compound  symmetry  theory  remark  result  expt.
NbSi2 deposited on ZnSe(110)  -  r2SCAN with HSE06 band edges  this method failed a lab check: a barrier's change between two contacts on one III–V crystal; this method failed a lab check: a barrier's change between two nitrides or other such compounds on Si or Ge  Schottky barrier to the conduction band 0.961 eV; Schottky barrier to the valence band 1.33 eV  -
Pm-3m NbIr3(110) on Pa-3 MgSe2(110), fit 2  -  r2SCAN+rVV10  this method failed a lab check: work of separation  interfacial work of separation 3.16 J/m²  -
P63/mmc AgAlO2(10-10) on Pm-3m SrZrO3(100), fit 2  -  r2SCAN+rVV10 with HSE06 band edges  -  valence band offset (AgAlO2 relative to SrZrO3) -0.478 eV; conduction band offset (AgAlO2 relative to SrZrO3) -2.45 eV  -
In2Se3-tet/PtSeS bilayer  -  HSE06 with r2SCAN's spin-orbit shift  -  calculated energy gap of PtSeS 2.11 eV; calculated energy gap of In2Se3-tet 1.50 eV  -
SnSe2 on HfS2  -  r2SCAN+rVV10 with HSE06 band edges  -  conduction band offset (SnSe2 relative to HfS2) -0.197 eV  -
cubic KF(100) deposited on cubic LaAlO3(110), fit 2  -  r2SCAN+rVV10 with HSE06 band edges  -  valence band offset (KF relative to LaAlO3) -2.30 eV; conduction band offset (KF relative to LaAlO3) 1.23 eV  -
hexagonal BN(0001)/tetragonal Ba2ZrS4(101)  -  r2SCAN+rVV10  -  interfacial work of separation 0.321 J/m²; shortest interatomic distance across the interface 3.07 Å; dipole potential step across the interface -0.240 eV  -
cubic Pd13Te3(111)/cubic NdCd(111)  -  r2SCAN+rVV10  -  interfacial work of separation 3.93 J/m²; shortest interatomic distance across the interface 2.70 Å; work function of Pd13Te3 minus that of NdCd 2.09 eV  -
orthorhombic SrRuO3(010) contact to orthorhombic SrSnO3(010)  -  r2SCAN+rVV10 with HSE06 band edges  this method failed a lab check: a barrier's change between two metals on one substrate  Schottky barrier to the conduction band 0.667 eV; Schottky barrier to the valence band 2.91 eV  -
hexagonal Zr5Ir3  P6_3/mcm  DFT-r2SCAN  -  bulk elastic modulus 168 GPa  -
F-43m AlSb(110) on Cmce Ba5Sb4(001)  -  r2SCAN+rVV10  -  interfacial work of separation 0.536 J/m²; shortest interatomic distance across the interface 2.82 Å; dipole potential step across the interface 1.96 eV  -
cubic K2Se(111) deposited on hexagonal K3P(0001)  -  r2SCAN+rVV10 with HSE06 band edges  -  valence band offset (K2Se relative to K3P) -1.49 eV; conduction band offset (K2Se relative to K3P) 0.598 eV  -
cubic ScPd3(100)/tetragonal Na3PaF8(001)  -  r2SCAN+rVV10  this method failed a lab check: work of separation  interfacial work of separation 0.625 J/m²  -
ScAlCO  P63mc  DFT-r2SCAN  -  calculated density 3.58 g/cm3; energy relative to competing phases -36 meV per atom; atomisation energy per atom 6.45 eV atom⁻¹  -
cubic Au(100)/tetragonal LaSF(001), fit 2  -  r2SCAN+rVV10  this method failed a lab check: work of separation  interfacial work of separation 0.965 J/m²  -
Pm-3m BaZrO3(100) on Fm-3m SnF3(100)  -  r2SCAN+rVV10  -  shortest interatomic distance across the interface 2.03 Å  -
cubic TiC(100)/tetragonal InGaAs2(100) [zincblende (110)]  -  r2SCAN+rVV10  -  shortest interatomic distance across the interface 2.00 Å; dipole potential step across the interface 0.389 eV  -
Pm-3m CoGa(110) on P2/c LuTaO4(010)  -  r2SCAN+rVV10  -  shortest interatomic distance across the interface 2.16 Å; dipole potential step across the interface 0.656 eV  -
F-43m LiZnP(110) on Pnma SrGd2O4(001)  -  r2SCAN+rVV10  -  interfacial work of separation 0.899 J/m²; shortest interatomic distance across the interface 1.80 Å; dipole potential step across the interface 0.666 eV  -
tetragonal ZnGa2Te4(100)/cubic InP(100)  -  r2SCAN+rVV10  -  shortest interatomic distance across the interface 2.28 Å  -
cubic Na(100)/orthorhombic TiB(101), fit 3  -  r2SCAN+rVV10  -  interfacial work of separation 1.21 J/m²; shortest interatomic distance across the interface 2.54 Å; work function of Na minus that of TiB -1.31 eV  -
tetragonal RbAgO(100)/tetragonal CuInS2(103)  -  r2SCAN+rVV10  -  interfacial work of separation 0.878 J/m²; shortest interatomic distance across the interface 2.04 Å; dipole potential step across the interface -2.81 eV  -
ZnH8C6O4  P-1  r2SCAN+rVV10  -  calculated density 2.01 g/cm3; energy relative to competing phases 102 meV per atom; atomisation energy per atom 4.72 eV atom⁻¹  -
cubic AlP(110)/orthorhombic Au2O3(010)  -  r2SCAN+rVV10  -  interfacial work of separation 3.85 J/m²; shortest interatomic distance across the interface 1.81 Å; dipole potential step across the interface -0.205 eV  -
tetragonal IrO2(100)/orthorhombic NdRhO3(100)  -  r2SCAN+rVV10  -  shortest interatomic distance across the interface 1.92 Å; dipole potential step across the interface 1.59 eV  -
orthorhombic IrPd2  Cmcm  DFT-r2SCAN  -  shear modulus 90 GPa; Young modulus 240 GPa  -
orthorhombic Ni2Si(100) contact to tetragonal BiOI(001)  -  r2SCAN+rVV10 with HSE06 band edges  this method failed a lab check: a barrier's change between two metals on one substrate  Schottky barrier to the conduction band -0.487 eV; Schottky barrier to the valence band 2.50 eV  -
cubic ZnS(100) deposited on SiO2(100) [I-42d], fit 3  -  r2SCAN+rVV10 with HSE06 band edges  -  valence band offset (ZnS relative to SiO2) 2.42 eV; conduction band offset (ZnS relative to SiO2) -2.00 eV  the interface of SiO2 with ZnS: valence band offset = 2.8 eV (ZnS's edge is the higher, (111) face)
hexagonal BN(0001)/cubic PbSe(100), fit 4  -  r2SCAN+rVV10  -  interfacial work of separation 0.363 J/m²; shortest interatomic distance across the interface 3.54 Å; dipole potential step across the interface -0.222 eV  -
CdI2/PbFI bilayer  -  r2SCAN+rVV10  -  binding energy per unit area 9.27 meV Å⁻²; d_interlayer 3.83 Å; interlayer dipole step 0.0384 eV  -
tetragonal TaBO4(110) deposited on trigonal BaSb2O6(11-20)  -  r2SCAN+rVV10 with HSE06 band edges  -  valence band offset (TaBO4 relative to BaSb2O6) 0.773 eV; conduction band offset (TaBO4 relative to BaSb2O6) 1.20 eV  -
Fm-3m PbSe(100) on I-42d MgSiAs2(001), fit 2  -  r2SCAN+rVV10 with HSE06 band edges  -  valence band offset (PbSe relative to MgSiAs2) 0.557 eV; conduction band offset (PbSe relative to MgSiAs2) -0.889 eV  -